DFT results

Calculations on Mn₂Co₄Al₃In₃ (#139) with DFT (PBEsol) (remark: without LO-TO splitting) yield a highest optical phonon frequency at Γ of 307 cm⁻¹. Calculations on Y₂S (#186) with DFT (PBEsol) (remark: doubtful) yield a basal-plane resistivity due to electron-phonon scattering at 300 K of 79.23 uOhm cm, a c-axis resistivity due to electron-phonon scattering at 300 K of 76.16 uOhm cm, an electron-phonon coupling parameter of 0.334 and an average distance an electron travels between collisions at 300 K of 5.093 nm. With mBEEF, we obtain for KInS (#11) an electron effective mass m* of 0.45 m₀. Calculations on NaCaCO₃F (#187) with evGW0@r2SCAN yield a calculated energy gap of 7.14 eV. Calculations on Cs2Li2OIBr (I4mm) with r2SCAN meta-GGA yield an electron effective mass m* of 0.62 m₀. With DFT (PBEsol), we obtain for BaAl₂AgSi (#107) a bulk modulus K of 67 GPa. As measured, Sc2O3 (Ia-3) has a band gap of 5.9 eV (single crystal). With HISS, we obtain for Gd2S3-type scandium sesquioxide (#62) a calculated energy gap of 4.87 eV. Calculations on Mg₂ZnS₃ (#9) with r2SCAN meta-GGA yield a lowest optical phonon frequency at Γ (imaginary shown as negative) of 78.38 cm⁻¹. Calculations on RbMgP (P4/nmm) with DFT (PBEsol) yield a lowest optical phonon frequency at Γ (imaginary shown as negative) of 73.87 cm⁻¹, a mean high-frequency relative permittivity of 6.303 and a n_avg (long-wavelength limit, mean over directions) of 2.511. With r2SCAN meta-GGA, we obtain for MgSi₂ (#166) a ΔE_f of 0.03 eV per atom. With SCAN+rVV10, we obtain for ZrZnAg (#129) an atomic volume of 17.8 A^3/atom. Calculations on Ca₄ZnO₅ (#79) with MACE-MPA-0+D3(BJ) (machine-learned potential) yield a VRH shear modulus G of 68.51 GPa, an isotropic Young's modulus in the Voigt–Reuss–Hill (VRH) scheme of 170.5 GPa, a single-crystal elastic constant C11 of 213.9 GPa, a single-crystal elastic constant C12 of 83.45 GPa, a single-crystal elastic constant C13 of 57.94 GPa and a single-crystal elastic constant C33 of 180.7 GPa.